| Formula | Symmetry | Case | Functional | Strain energy [meV per atom] | Mean biaxial stress (tension positive) [GPa] |
|---|---|---|---|---|---|
| MoVN$_2$ | #164 | (0001) plane strained biaxially by +3%, remaining dimensions unchanged | CHGNet 0.3.0 (machine-learned potential) | 27.48 | 14.68 |